Simulation summary

One CH4 molecule in normal-density SiO<sub>2</sub> continuous random network generated by bond switching (guest at the saddle point in one glass model's migration bottleneck, inside a ring with 8 Si and 8 O members, centred 2.13 Å from the nearest atom before gas insertion, tightest contact H to O 2.18 Å) was studied in r²SCAN+rVV10 (remark: the glass is a bond-switching model), where its 13th highest harmonic eigenfrequency of the guest with the glass immobilised equals 330 cm⁻¹ and its 14th highest harmonic eigenfrequency of the guest with the glass immobilised equals 210 cm⁻¹.